Computed values

HSE06 predicts that Fe at the Si position in alpha-quartz SiO2 in P3_221, No. 154 (charge +1, spin 3/2, about C2 symmetry, nucleus: O with 1 Fe at 1.69 Å and 1 Si at 1.69 Å, 1.69 Å from the atom with the most spin, mean of 2 alike) has an integrated p spin density inside the atomic PAW sphere of 0.013 electrons.
PBEsol gives Zr2Ni2Sn in P4/mbm, No. 127 (r2SCAN-relaxed structure) a specific Sharvin conductance, (001) plane of 0.714 ×10¹⁵ S/m², a specific Sharvin conductance, (100) plane of 0.314 ×10¹⁵ S/m², a specific Sharvin conductance, (110) plane of 0.300 ×10¹⁵ S/m², a specific Sharvin conductance, (101) plane of 0.655 ×10¹⁵ S/m² and a specific Sharvin conductance, (111) plane of 0.610 ×10¹⁵ S/m².
rev-vdW-DF2//r²SCAN+rVV10 predicts that the reaction Si-H* + TiBr4 → Si-TiBr3* + HBr on dimerized Si(100)-(2×1) surface saturated with one H atom per dimer atom (slab cell with a surface area of 1.18 nm²) (remark: not checked against measurements) has a reaction energy to the adsorbed products, relative to the separated reactants of 0.90 eV, a ΔEr for non-interacting reactants going to non-interacting products of 1.09 eV and a desorption energy of the gaseous by-product of 0.20 eV.
LAK on r²SCAN geometries gives an O atom (bonded to 1 In, 2 Ga and 1 Zn; 3.08 Å from the defect) at an O vacancy holding one H (charge +1; as H on metal; the missing O was bonded to 2 In, 1 Ga and 1 Zn; nearest metals Ga at 1.8 Å, In at 2.2 Å, In at 2.6 Å, Zn at 3.6 Å and Zn at 3.7 Å) in amorphous InGaZnO4 with a low mass density of 5.53 g cm⁻³ (remark: such values missed their lab check; a learned potential made the glass; includes a lasting rearrangement of the glass) a ¹⁷O quadrupole coupling C_Q (eQV_zz/h) of -3.04 MHz.
HSE06 on r²SCAN geometries predicts that ZnO (P63mc) at a doping level of 1.2×10²¹ cm⁻³ (2.78% substitution of Zn by Nb) (periodic array of neutral dopants, at the undoped r2SCAN lattice, site symmetry m, no spin-orbit coupling) (remark: not checked against measurements; another form is close in energy, and other methods may prefer it) has a spin magnetic moment per dopant atom of 2.46 Bohr magnetons, a Nb magnetic moment of 1.51 Bohr magnetons and a local magnetic moment on the neighbors of Nb of 0.09 Bohr magnetons.
optB88-vdW//r²SCAN+rVV10 predicts that the reaction MoCl5 → MoCl4* + Cl* on hydroxylated m-ZrO2(-111) with 4.5 bridging OH/nm² (slab cell with a surface area of 1.33 nm²) (remark: not checked against measurements; other bonds change too) has a reaction energy to the adsorbed products, relative to the separated reactants of -3.31 eV.
TASK on r²SCAN+rVV10 geometries gives a w-AlN(0001) capacitor (Pt(111) electrodes, shorted, V = 0) (6 cation layers thick, fcc Pt strained to match the film, abrupt interfaces, single domain) (remark: the same calculation in HSE06 missed its lab check; the film is so thin that its interfaces distort its middle; an electrode reconstructed) an EC − EF at the interface that the polarisation points away from of 4.40 eV, an electron injection barrier at the electrode to which the polarization points of 4.43 eV, a depth of the valence-band maximum below the electrode Fermi level (P away from the interface) of 1.61 eV and a hole barrier height for polarization directed toward the interface of 1.57 eV.
scalar-relativistic ωB97M-V gives a pair of neutral Ge and Bi atoms in vacuum (ΔE = E_pair − ΣE_atom, lowest electronic state identified) (remark: not checked against measurements; lacks spin-orbit coupling, which matters here) a potential energy of interaction with the atoms 1.8 Å apart of 4.550 eV, a potential energy of interaction with the atoms 2 Å apart of 0.110 eV and a potential energy of interaction with the atoms 2.2 Å apart of -1.555 eV.
ωB97X-D3(BJ) gives gaseous PtH(CH2CHCH2)2(NH2) a μ of 2.68 D.
HSE06 gives a substitutional Ba impurity in cubic diamond (C) a maximum stable charge state, q_max of 2 e and a lowest thermodynamically stable charge state of -2 e.
TASK predicts that an ordinary bond between two Si atoms with extra S close to where SiO2 meets the (001) face of silicon (interface model 2) (in the silicon, 1.9 Å away from interface 1) (remark: one site in one model; one charge is only metastable; the same calculation in HSE06 missed its lab check) has a trap energy ET − EV for the +2/+1 transition, referenced to the Si valence band of -0.57 eV.
r2SCAN predicts that the (111) coherent twin boundary in AlAs in F-43m, No. 216 (rotation twin, p = 2×10²⁰ cm⁻³) has an expansion normal to the fault plane of 0.016 angstrom.
r2SCAN predicts that N-covered RuAl(110) (CsCl structure type), 8.0 N atoms nm⁻², random deposition followed by annealing (average of 2 samples, 101 Å² surface supercell) (remark: not checked against measurements) has a k∥-conserving fraction of electron reflection of 0.44 and a share of reflected electrons that change band of 0.44.
DD-RSH-CAM predicts that Na at the Al position in cubic AlP (remark: a charge may not be stable) has a (+2/+1) defect level above the top of the valence band of 0.05 eV and a (+2/+1) defect level below the bottom of the conduction band of 2.44 eV.
r²SCAN+rVV10 gives tetragonal (P42/nmc) ZrO2 with In on 6.25% of the cation sites and compensating vacancies on 1.56% of the O sites (clamped to the polar phase's (001) plane at 0% biaxial strain, in its own lowest orientation, one quasi-random Zr30In2O63 cell) (remark: not checked against measurements) a mean optical dielectric constant of 5.03.
B2GP-PLYP-D3(BJ)//ωB97X-D3(BJ) gives the gas-phase dissociative electron attachment e⁻ + Si(NEtMe)(OMe)3 → Si(OMe)3 + NEtMe⁻ (remark: not checked against measurements) a thermochemical threshold at 0 K of 3.77 eV.